First-principles data

1. Al2Lu3NSc3 in Fmm2, orthorhombic: DFT-r2SCAN mean nearest-neighbor distance d_NN(Lu) 2.291 Å